lithium tantalum oxide (Li5TaO5) in #12
functional: SevenNet-0 (machine-learned potential)
formation energy: -2.4 eV atom⁻¹

barium hafnium iron silicide (BaHfFe2Si2) in #99, +0.8% biaxial strain in the (100) plane
functional: SevenNet-0 (machine-learned potential)
cell volume per atom: 20 Å³/atom